First-principles data

* a-InGaZnO₄ model prepared by cooling at 3 K/ps, In atom (bonded to 5 O; 3.38 Å from the defect) at an O vacancy holding one H (charge -1; as H on metal; the missing O was bonded to 2 In and 1 Zn; nearest metals In at 1.8 Å, In at 1.8 Å, Zn at 2.0 Å, Ga at 3.0 Å and Ga at 3.4 Å): DFT-r2SCAN (remark: not checked against measurements; a learned potential made the glass; metals trap two of the electrons, and in HSE06 such forms are almost never as stable as charge +1; without the cell's charged background, about 0.2 eV higher per unit of positive charge; with the core hole its sign may differ) initial-state In 1s binding-energy shift (relative to its element's mean in the defect-free film) 0.14 eV, initial-state In 1s binding-energy shift (relative to the same atom without the defect) -0.09 eV